Computed values

bare W(110), bis(ethylbenzene)molybdenum adsorbed on a full inhibitor layer of trimethoxy(propyl)silane (bound by Si(nPr)(OMe)3 → SiC5H13O2* + CH2O* + ½ H2; 2.0 per nm²), 1.48 nm² cell / r2SCAN+rVV10 (remark: not checked against measurements; the reference layer relaxed to a lower form) / adsorption energy for molecular (undissociated) adsorption, negative if favourable: -0.87 eV
OH-terminated amorphous SiO<sub>2</sub> (4.1 OH nm⁻²), tricarbonyl(trimethylenemethane)ruthenium adsorbed on a full inhibitor layer of acetic acid (bound by AcOH + OH* → C2H3O2* + H2O; 3.4 per nm²), less one molecule per cell,, simulation cell cross-section 1.45 nm² / r2SCAN+rVV10 (remark: not checked against measurements; one patch of a glass that a learned potential made; the slab has a lower form) / adsorption energy for molecular (undissociated) adsorption, negative if favourable: -0.65 eV
OH-terminated amorphous Al<sub>2</sub>O<sub>3</sub> (7.2 OH nm⁻²), bis(ethylcyclopentadienyl)ruthenium adsorbed on a full inhibitor layer of acetic acid (bound by AcOH + OH* → C2H3O2* + H2O; 5.4 per nm²), simulation cell cross-section 1.11 nm² / HSE06-D3(BJ)//r2SCAN+rVV10 (remark: not checked against measurements; crowded by its periodic images; one patch of a glass that a learned potential made; the reference layer relaxed to a lower form; the slab has a lower form) / adsorption energy for molecular (undissociated) adsorption, negative if favourable: -0.85 eV
bare Cu(111), tricarbonyl(trimethylenemethane)ruthenium adsorbed on a full inhibitor layer of iodoethane (bound by EtI → C2H5* + I*; 2.7 per nm²), less one molecule per cell,, 1.48 nm² cell / r2SCAN+rVV10 (remark: not checked against measurements) / adsorption energy for molecular (undissociated) adsorption, negative if favourable: -0.78 eV
clean (100) surface of TiN, tricarbonyl(1,3-cyclohexadiene)ruthenium adsorbed on a full inhibitor layer of bis(dimethylamino)dimethylsilane (bound by SiMe2(NMe2)2 → SiC4H12N* + C2H6N*; 1.1 per nm²), simulation cell cross-section 1.78 nm² / optB88-vdW//r2SCAN+rVV10 (remark: not checked against measurements) / adsorption energy for molecular (undissociated) adsorption, negative if favourable: -0.82 eV
amorphous Si3N4 with 4.3 NH2 and 4.3 NH per nm², Mo(CO)6 adsorbed on a full inhibitor layer of benzenethiol (bound by PhSH + NH2* → C6H5S* + NH3; 3.4 per nm²), 1.16 nm² cell / optB88-vdW//r2SCAN+rVV10 (remark: not checked against measurements; one patch of a glass that a learned potential made; the slab has a lower form) / adsorption energy for molecular (undissociated) adsorption, negative if favourable: -0.58 eV
bare Ru(0001), (cyclopentadienyl)tris(dimethylamido)hafnium adsorbed on a full inhibitor layer of trichloro(propyl)silane (bound by Si(nPr)Cl3 → SiC3H7Cl* + 2 Cl*; 1.3 per nm²), 1.57 nm² cell / optB88-vdW//r2SCAN+rVV10 (remark: not checked against measurements) / adsorption energy for molecular (undissociated) adsorption, negative if favourable: -2.41 eV
bare Mo(110), Mo(CO)6 adsorbed on a full inhibitor layer of trimethoxy(phenyl)silane (bound by SiPh(OMe)3 → SiC9H13O3* + ½ H2; 1.3 per nm²), less one molecule per cell,, 1.54 nm² cell / r2SCAN+rVV10 (remark: not checked against measurements; the adsorbed molecule has taken so much charge that it has all but reacted) / adsorption energy for molecular (undissociated) adsorption, negative if favourable: -5.32 eV
OH-terminated amorphous HfO<sub>2</sub> (6.7 OH nm⁻²), tetrakis(ethylmethylamido)hafnium adsorbed on a full inhibitor layer of trimethoxy(propyl)silane (bound by Si(nPr)(OMe)3 + H* → SiC5H13O2* + CH4O; 2.5 per nm²), less one molecule per cell,, simulation cell cross-section 1.19 nm² / rev-vdW-DF2//r2SCAN+rVV10 (remark: not checked against measurements; crowded by its periodic images; one patch of a glass that a learned potential made) / adsorption energy for molecular (undissociated) adsorption, negative if favourable: -0.88 eV